Computed values

a-InGaZnO$_{4}$ at a low density of 4.75 g/cm³, H atom (neighbours In at 1.82 Å (which has 4 O), In at 2.11 Å (5 O); nearest O at 2.71 and 2.85 Å) at an O vacancy holding one H (charge +1; as H on metal; the missing O was bonded to 2 In and 1 Zn; nearest metals In at 1.7 Å, In at 2.4 Å, Ga at 3.1 Å, Zn at 3.3 Å and In at 3.6 Å) by r2SCAN (remark: such values missed their lab check, which had only other elements; a learned potential made the glass) -> quadrupole coupling C_Q of ²H 0.038 MHz, field-gradient asymmetry η 0.63